Task: estimate the PET-OMAD-S (machine-learned potential) result for the (11-20) surface of CdHgSe2 [P3m1] (8.7 Å film).
Answer: surface energy per unit area 0.22 J/m^2

Q: What does PBE give for Ta2TiC3 [No. 164] (remark: doubtful: it includes the strain energy of another functional's geometry)?
A: The ΔEf is -0.76 eV/atom.

Q: What does PBEsol give for the neutral O vacancy (Vac_{O}) (next to 2 Ti and 1 V) in HfTi2VO8 [No. 10] (24-atom simulation cell)?
A: The average nearest-neighbor outward relaxation at the defect site is 0.212 Å and the largest atomic shift in the host crystal is 0.239 Å.

Q: What does SCAN give for CsRbPdBr3Cl3 [No. 5] (remark: doubtful: it includes the strain energy of another functional's geometry)?
A: The E_mix (ref. CsRbPdCl6 and CsRbPdBr6, both F-43m) is 3.550 meV atom⁻¹.

Task: estimate the r2SCAN result for the neutral Ti vacancy (VTi) in TiSiC2 [No. 160] (28-atom simulation cell).
Answer: maximum site-projected spin moment 0.394 μB

Task: estimate the SevenNet-l3i5+D3(BJ) (machine-learned potential) result for ZnHfO3 [No. 12].
Answer: ΔEf -2.68 eV/atom

Q: What does rev-vdW-DF2 give for a 2D sheet of MnNiSe2 [No. 160] (1-layer)?
A: The net spin moment is 0.80 Bohr magnetons per atom.

Q: What does PBE give for a (001)-oriented surface of pyrolusite (MnO2) (thickness t = 7.2 Å) (remark: not the ground state)?
A: The net spin moment is 0.99 Bohr magnetons per atom.

Q: What does PBE give for ordered Ba0.25Sr0.75ZrO3 [No. 229]?
A: The largest normal-mode wavenumber at the simulation cell's Brillouin-zone center is 780.1 cm⁻¹.

Q: What does PBEsol give for Na4SeS [P4/mmm]?
A: The V/N is 24.2 Å³/atom.

Task: estimate the PBE result for ordered Ga0.75Al0.25As [No. 6].
Answer: conduction-band effective mass 0.05 m_0

Q: What does LDA give for MgSnN2 [No. 160]?
A: The calculated HOMO-LUMO energy gap ΔEHL is 0.000 eV.

Task: estimate the PBEsol result for MnFeNi [No. 107] (remark: doubtful).
Answer: V/N 10.4 Å³/atom

Q: What does PBE give for the (010) surface of PdSn [Pnma] (4.0 Å film)?
A: The surface energy per unit area is 0.83 J/m^2.

Q: What does PBE give for the GeTiO4(100) surface [No. 65] (thickness t = 6.5 Å)?
A: The IP is 7.76 eV.

Task: estimate the LAK result for the (10-10) surface of wurtzite ZnSe [P63mc] (13.8 Å film).
Answer: CBM depth below vacuum 3.46 eV
In the lab, ZnSe (F-43m) shows an electron affinity of 4.09 eV (approximate value).